First-principles data

## GdC₂ [I4/mmm, #139]
PBEsol results
density of states within about 0.4 eV of the Fermi level: 0.380 states/eV per atom
spin polarisation near the Fermi level: -35.93 %
largest spin moment on one atom: 6.739 μB

## SrGeF₆ [R3̄, #148], neutral copper interstitial, 32-atom host supercell
DD-r²SCANH results
calculated gap between filled and empty levels: 7.651 eV
net spin moment of the cell: 1 μB
largest spin moment on one atom: 0.786 μB

## Sc9ZrIn2 [P4/mmm], Hf substituting for Sc (site 1 of 4), 1 in 18
WC results
density of states within about 0.4 eV of the Fermi level: 1.390 states/eV per atom

## MgCdHg₃S₅ [R3m, #160]
PET-OMAD-S (machine-learned potential) results
bulk modulus: 58 GPa

## Ti₂Pt₂Pd (100) surface [P4/mbm, #127], slab thickness = 3.6 Å
HISS+SOC results
density of states within about 0.2 eV of the Fermi level: 0.581 states/eV per atom

## Hf3ZnGa3 [C2/m]
r²SCAN+SOC results
remark: doubtful: it includes the strain energy of another functional's geometry
formation energy: -0.52 eV/atom

## YCr₂O₆ (112̄0) surface [P3̄1m, #162], slab thickness = 9.8 Å
r²SCAN results
mean distance to the nearest neighbour: 1.819 Å
distance between the film's outermost nuclei: 9.140 Å
shortest distance between two atoms: 1.613 Å

## Be₆NiZn [R3̄m, #166]
PBEsol results
remark: without LO-TO splitting
highest zone-center phonon: 581 cm-1

## Sr2TiTaO6 [Fm-3m]
PBEsol results
density of states within about 0.4 eV of the Fermi level: 0.211 states/eV per atom

## Ca₂FeN₂ [C2/m, #12], sulfur at the nitrogen position (next to 2 Fe), 1 out of 12
optB88-vdW results
remark: not the ground state; doubtful: it includes the strain energy of another functional's geometry
substitution energy: 0.17 eV

## Be₁₇Ta₂ [R3̄m, #166], neutral tantalum vacancy, 38-atom host supercell
PBEsol results
density of states within about 0.4 eV of the Fermi level: 0.180 states/eV per atom

## brookite TiO₂ (010) surface [Pbca, #61], slab thickness = 4.6 Å
HSE06 results
ionization potential: 9.25 eV
measured: TiO2 (anatase, I41/amd): ionisation energy = 7.3 eV (valence band maximum relative to vacuum)

## Ca₂PtAs₂, thin film exposing the (001) face, thickness t ≈ 10 Å (ordered-cell indices), P substitution at the outermost As sites
r²SCAN results
calculated band gap: 0.00 eV

## SrAuSbSe₃ (010) surface [P2₁/m, #11], slab thickness = 4.0 Å
PBEsol results
work function: 4.89 eV

## Mn₆Ge₂P (101̄0) surface [P6̄2m, #189], slab thickness = 16.4 Å
HSE06 results
work function: 4.25 eV

## Os3O6Br5Cl [Fmm2]
rev-vdW-DF2 results
remark: doubtful: it relaxed to a cell whose proportions differ from the given one's by over 8%
formation energy: -0.78 eV/atom